## H3C–SiF3 bond insertion by GeH(NH2)
OrbMol (a learned potential, on PBE0 structures) results
insertion barrier: 124.44 kJ/mol
reaction energy: -45.93 kJ/mol

## H3Si–SiH3 bond insertion by N(NH2)
ωB97M-V (Psi4, basis: jun-cc-pV(Q+d)Z) results
insertion barrier: 11.74 kJ/mol
reaction energy: -291.29 kJ/mol
singlet-triplet gap of the attacker: 63.99 kJ/mol

## H3C–SiH3 bond insertion by AlBr
HSE06 (Psi4) results
insertion barrier: 166.64 kJ/mol
reaction energy: -73.55 kJ/mol
singlet-triplet gap of the attacker: 258.29 kJ/mol

## the insertion of SiHCl into H3Ge-OH
MP2 (Psi4) results
insertion barrier: -47.53 kJ/mol
reaction energy: -291.18 kJ/mol

## H3Si–SiH3 bond insertion by Ga(CH3)
OrbMol (a learned potential, on PBE0 structures) results
insertion barrier: 109.96 kJ/mol
reaction energy: -78.92 kJ/mol
singlet-triplet gap of the attacker: 142.17 kJ/mol

## the insertion of Al(OH) into H3Si-SiH2Cl
CCSD(T) at the basis limit results
insertion barrier: 98.55 kJ/mol
reaction energy: -65.67 kJ/mol
singlet-triplet gap of the attacker: 295.92 kJ/mol

## H3C–SiH3 bond insertion by BCl
CCSD(T) at the basis limit results
insertion barrier: 99.85 kJ/mol
reaction energy: -241.53 kJ/mol
singlet-triplet gap of the attacker: 247.59 kJ/mol

## H3Si–SnH3 bond insertion by InI
MP2 (PySCF) results
insertion barrier: 139.86 kJ/mol
reaction energy: -4.42 kJ/mol
singlet-triplet gap of the attacker: 302.70 kJ/mol

## H3C–SiH3 bond insertion by Al(NH2)
MP2 (PySCF) results
insertion barrier: 150.81 kJ/mol
reaction energy: -97.65 kJ/mol

## the insertion of CBrI into H3C-SnH3
OrbMol (a learned potential, on PBE0 structures) results
insertion barrier: 25.52 kJ/mol
reaction energy: -312.72 kJ/mol
singlet-triplet gap of the attacker: 50.51 kJ/mol

## H3C–SiH2SiH3 bond insertion by SiH(SiH3)
CCSD(T) (PySCF, jul-cc-pV(D+d)Z) results
insertion barrier: 46.83 kJ/mol
reaction energy: -220.11 kJ/mol
singlet-triplet gap of the attacker: 54.44 kJ/mol

## the insertion of AlF into H3Si-SnH3
OrbMol (a learned potential, on PBE0 structures) results
insertion barrier: 110.87 kJ/mol
reaction energy: 7.86 kJ/mol
singlet-triplet gap of the attacker: 70.23 kJ/mol

## H3C–SnH3 bond insertion by B(OH)
CCSD(T) at the basis limit results
insertion barrier: 95.62 kJ/mol
reaction energy: -230.66 kJ/mol
singlet-triplet gap of the attacker: 299.75 kJ/mol

## H3Si–SiH2Cl bond insertion by BF
ωB97M-V (Psi4, def2-TZVPD) results
insertion barrier: 78.12 kJ/mol
reaction energy: -142.75 kJ/mol
singlet-triplet gap of the attacker: 359.10 kJ/mol

## H3C–Si(OH)3 bond insertion by BCl
ωB97M-V (PySCF) results
insertion barrier: 80.90 kJ/mol
reaction energy: -232.26 kJ/mol
singlet-triplet gap of the attacker: 253.31 kJ/mol

## the insertion of SiH(OH) into H3Si-OSiH3
OrbMol (a learned potential, on PBE0 structures) results
insertion barrier: 5.88 kJ/mol
reaction energy: -182.44 kJ/mol